## SrCaMg8Ge6 [I4/mmm]
MACE-MPA-0 (machine-learned potential) results
formation energy: -0.4 eV/atom

## BaSrW2O8 (1 0 0) [I-4m2], 3.9 Å thick layer
HISS+SOC results
theoretical smallest direct gap: 6.983 eV